Computed values

cubic Cs6Ga13Ge13As8 (space group F-43m, No. 216)
functional: r2SCAN+rVV10
G: 45 GPa
Young's modulus: 105 GPa

tetragonal Cs2Li2ZrS4 (space group P4_2/mcm, No. 132)
functional: DFT (r2SCAN)
formation energy: -1.6 eV per atom

zircon-type ThSiO4
functional: DFT (r2SCAN)
self-trapping energy for holes: 0.43 eV
STH level depth: 1.63 eV

hexagonal Ni8In3GaTaTe8 (space group P6_3/mmc, No. 194)
functional: r2SCAN+rVV10
formation energy: -0.3 eV per atom

tetragonal Ba2SrIn2O6 (space group I4/mmm, No. 139), (001) surface
functional: DFT (r2SCAN)
surface formation energy: 0.7 J/m²

YInSe2 (space group R-3m)
functional: HSE06+D3
calculated smallest direct gap: 2.04 eV
calculated electronic band gap Eg with SOC included: 0.94 eV
mass per unit volume: 5.57 g/cm³
ΔE vs. competing phases: 65 meV atom⁻¹

MnIn17Ga18As35S (space group Pm)
functional: r2SCAN+rVV10
formation energy: -0.4 eV per atom

monoclinic MgBeSi2P4 (space group Pc, No. 7)
functional: hybrid DFT (HSE06)
formation energy: -0.4 eV per atom

tetragonal Y2Ge2SCl (space group P4/nmm, No. 129)
functional: r2SCAN+rVV10
formation energy: -1.6 eV per atom

triclinic Cs8Fe8SnSi15O48 (space group P1, No. 1)
functional: r2SCAN+U
largest atom-resolved magnetic moment: 3.84 Bohr magnetons
magnetization: 0.00 T
energy change from FM to the most stable non-FM ordering: -4 meV per magnetic atom

cubic ThPdSn (space group F-43m, No. 216), (100) surface, slab: large
functional: the study of adsorption in HSE06 (starting from r2SCAN's structures)
remark: at this coverage
energy of adsorption of CO from the Heyd–Scuseria–Ernzerhof (HSE06) functional: -1.20 eV

rhombohedral Hf3Be5Tl (space group R-3m, No. 166)
functional: r2SCAN+rVV10
G: 72 GPa
Young's modulus: 175 GPa

tetragonal GdMgSn (space group I4/mmm, No. 139), (110) surface
functional: DFT (r2SCAN)
surface formation energy: 1.0 J/m²

hexagonal Zr4Mn3Fe3Ni2 (space group P-6m2, No. 187)
functional: DFT (r2SCAN)
calculated band gap Eg: 0.0 eV

triclinic TiF4 (space group P1, No. 1)
functional: r2SCAN+U+rVV10
V/N: 14 Å³/atom

cubic LaCu3Ni4O12 (space group Im-3, No. 204), (100) surface
functional: DFT (r2SCAN)
surface formation energy: 1.5 J/m²